Within r2SCAN with semicore states, an O atom (bonded to 1 In, 2 Ga and 1 Zn at 1.94 to 2.26 Å) in a-InGaZnO4 (cooling rate 270 K/ps) (quenched sample no. 4, free of defects) (remark: such values missed their lab check; a learned potential made the glass) is found to have a ¹⁷O QCC (C_Q) of -2.09 MHz.